Calculated properties

Te-site Sb in tetragonal Pd$_{7}$SnP$_{2}$Te$_{2}$ (I4/mmm) (1/4 substitution) was studied in DFT (r2SCAN), where its ΔE$_{sub}$ equals 0.2 eV. Within DFT (LDA), the (010) surface of TaSn2 (Fddd) (7.3 Å film) is found to have a DOS within ~0.2 eV of E$_{F}$ of 0.644 states/eV per atom. Within WC, hexagonal Ta$_{2}$RuN$_{3}$ (10$\bar{1}$0) (P$\bar{6}$2m) (slab thickness = 17.7 Å) is found to have a DOS within ~0.2 eV of E$_{F}$ of 0.580 states/eV per atom. α-cristobalite SiO$_{2}$ (001) (P4$_{1}$2$_{1}$2) (slab thickness = 12.3 Å) was studied in PET-MAD-S 1.6 (machine-learned potential), where its surface energy γ equals 2.2 J m⁻². Measurements on SiO2 (phase not stated) find a mean surface energy of 0.307 J/m² (silica). Within PET-OMAD-S (machine-learned potential), rhombohedral Ba$_{4}$Mg$_{4}$Ag$_{4}$Al$_{3}$Ga (R3m) is found to have an elastic constant C$_{44}$ of 7.00 GPa, a maximum phonon frequency at Γ (simulation cell) of 313.7 1/cm, a mixing energy relative to BaMgAgGa and BaMgAgAl in the R3m structure of 0.157 meV atom⁻¹, a ν (Hill average) of 0.305, a polycrystalline longitudinal elastic wave velocity v$_{l}$ of 3.407 km s⁻¹ and a polycrystalline shear wave velocity of 1.804 km s⁻¹. Within DFT (r2SCAN), Sc-site Pb in a sheet of ScPS$_{4}$ (1/6 substitution) is found to have an EA of 6.4 eV. C-site P (next to 3 Ti and 3 W) in rhombohedral Zr$_{2}$WTi$_{2}$C$_{5}$ (R3m) (1/20 substitution) was studied in SOGGA, where its DOS within ~0.4 eV of E$_{F}$ equals 0.210 states/eV per atom. Within MACE-MPA-0 (machine-learned potential), orthorhombic TiMo$_{6}$ (100) (Fmmm) (slab thickness = 4.7 Å) is found to have a surface energy γ of 3.1 J m⁻². rhombohedral KUF$_{6}$ (11$\bar{2}$0) (R$\bar{3}$) (slab thickness = 11.5 Å) was studied in HISS, where its EA equals 4.7 eV. Within DFT-PBEsol, orthorhombic CsKSiF$_{2}$Br$_{2}$Cl$_{2}$ (F222) is found to have a volume of 27 Å3/atom. A neutral Ga-site vacancy in cubic Ir$_{2}$ZnGa (Fm$\bar{3}$m) (32-atom host supercell) was studied in HSE12s (remark: doubtful), where its DOS within ~0.4 eV of E$_{F}$ equals 0.249 states/eV per atom. orthorhombic Fr$_{3}$KBrCl$_{3}$ (Amm2) was studied in hybrid DFT (HSE06), where its formation energy per atom equals -2.0 eV atom⁻¹. Cr-site In in rocksalt CrN (Fm$\bar{3}$m) (1/16 substitution) was studied in DFT-PBEsol (remark: not the ground state; doubtful), where its total spin moment per cell equals 28.99 Bohr magnetons. Pb-site Sb in tetragonal Sr$_{4}$PbO$_{5}$ (I4) (1/4 substitution) was studied in DFT (r2SCAN) (remark: doubtful: a missing or small moment may come from starting with too little spin, or none), where its theoretical maximum bandgap in the neighbourhood of the Fermi energy equals 2.204 eV and its theoretical energy of the lowest unoccupied state relative to the highest occupied state equals 0.000 eV. Within DFT (LDA), Fe substituting for Ga in chalcopyrite AgGaSe2 (I-42d) (10% Fe) is found to have a total spin moment per cell of 4.999 Bohr magnetons and a maximum spin magnetic moment on a single atom of 3.591 Bohr magnetons. A neutral Pt-on-Ni antisite (site 2 of 3) in Ru3PtNi3Ge4 (P3m1) (33-atom cell) was studied in hybrid DFT (HSE06), where its DOS within ~0.4 eV of E$_{F}$ equals 0.479 states/eV per atom.